Calculated properties

ruthenium oxide RuO3 (P6_322, #182), S atom occupying an O lattice site (S_O), 1 in every 18 substituted / HSE03 / density of states within about 0.4 eV of the Fermi level 0.376 states/eV per atom
TaWS2Te2 (P-6m2, #187) / r2SCAN+D3(BJ) / density of states within about 0.4 eV of the Fermi level 0.630 states/eV per atom
Cd4Zn2S5Se (P3m1, #156) / GGA-PBEsol / calculated widest gap near the Fermi level 0.583 eV / calculated gap between filled and empty levels 0.583 eV
Zr2Ti2C3 (C2/m), (001) surface, 5.3 Å film / r²SCAN / density of states within about 0.2 eV of the Fermi level 0.876 states/eV per atom
Sc2Co2Zn intermetallic (Immm, #71), (100) facet, thickness t = 5.9 Å / HSE (remark: doubtful: it includes the strain energy of another functional's geometry) / surface energy 1.83 J/m²
tantalum niobium germanide TaNbGe (Pnma, #62), (001) facet, thickness t = 16.9 Å / HSE / density of states within about 0.2 eV of the Fermi level 0.372 states/eV per atom
lanthanum yttrium sulfide LaY3S6 (P2_1/m, #11), (010) facet, thickness t = 7.9 Å / HSE / ionization energy 6.18 eV
Ca2AsH (100) (P4/nmm, #129), thickness t = 8.7 Å / HSE / surface energy 0.61 J/m²
Ag5Sn intermetallic (Cmmm, #65) / WC / density of states within about 0.2 eV of the Fermi level 0.288 states/eV per atom
vanadium nitride V2N (P4_2/mnm, #136) / r²SCAN / volume 10.6 Å³ per atom
tin germanide SnGe3 (R-3m, #166), neutral antisite Sn on the Ge sublattice (Sn_Ge) (site 3 of 3), 32-atom host supercell, Ge-rich regime / GGA-PBEsol / formation energy 0.19 eV
nickel palladium silicide NiPd5Si3 (Amm2, #38) / GGA-PBEsol / bulk modulus 198 GPa
Zr2N2O (100) (I4/mmm, #139), thickness t = 10.0 Å / HSE / calculated band gap 3.13 eV
nickel gallium sulfide Ni2GaS3 (Cc, #9), (010) facet, thickness t = 5.4 Å / HISS (remark: doubtful: it includes the strain energy of another functional's geometry) / surface energy 0.65 J/m²
sodium zirconium fluoride Na2ZrF6 (P-31m, #162), neutral Na vacancy (V_Na), 27-atom host supercell, chemical potentials taken from the elemental phases / GAM (remark: doubtful: it includes the strain energy of another functional's geometry) / formation energy 6.64 eV
Y4ZnC2Bi (11-20) (P-6m2, #187), thickness t = 9.1 Å / GGA-PBEsol / density of states within about 0.2 eV of the Fermi level 0.421 states/eV per atom
Ti6CuAl intermetallic (P-6m2, #187), neutral antisite Al on the Ti sublattice (Al_Ti) (site 1 of 2), 24 atoms/cell / r²SCAN / density of states within about 0.4 eV of the Fermi level 1.186 states/eV per atom
potassium lanthanum oxide KLaO2 (P6_3/mmc, #194), neutral K vacancy (V_K), 32 atoms/cell / GGA-PBEsol / calculated widest gap near the Fermi level 3.791 eV / calculated gap between filled and empty levels 0.000 eV
WRhPtNi (I-4m2), (100) surface, 5.7 Å film / GGA-PBEsol / work function 5.07 eV
barium platinum arsenide Ba2Pt8As (Cm, #8), neutral antisite As on the Pt sublattice (As_Pt) (next to 1 As), 33-atom host supercell, chemical potentials taken from the elemental phases / SG4 (remark: doubtful: it includes the strain energy of another functional's geometry) / formation energy -0.55 eV
potassium hafnium hydride K2HfH6 (P-62m, #189) / r²SCAN / formation energy -0.43 eV per atom
Ca2LaYAl4Si4 (C2/m, #12) / HSE / volume 21.9 Å³ per atom
Pd8AgGa2 intermetallic (C2/m, #12) / PET-OMAD-S (machine-learned potential) / formation energy -0.36 eV per atom
Li2BrI (010) (Cm, #8), thickness t = 8.6 Å / r²SCAN / electron affinity 1.72 eV